Au (space group Fm3̄m), rhodium on a gold site at a coherent twin boundary (CTB) on (111)
functional: DFT (r2SCAN)
remark: this method missed its lab check
change in fault energy per 1% of sites, estimated for a dilute random solid solution: 2.4 mJ/m²

Al (space group Fm3̄m), phosphorus on an aluminum site at a coherent twin boundary (CTB) on (111)
functional: r2SCAN (VASP)
remark: this method missed its lab check; a lower structure may be missing
change in fault energy per 1% of sites, estimated for a dilute random solid solution: -5.0 mJ/m²

Ir (space group Fm-3m), Pd on Ir's site at the coherent twin boundary on (111)
functional: DFT (r2SCAN)
remark: this method missed its lab check
change in fault energy per 1% of sites, estimated for a dilute random solid solution: -1.0 mJ/m²

Ru (space group P6₃/mmc), Ag replacing Ru at the I2 fault, (0001) plane,
functional: DFT (r2SCAN)
remark: this method missed its lab check; the reference site may not be converged
change in fault energy per 1% of sites, estimated for a dilute random solid solution: -31.9 mJ/m²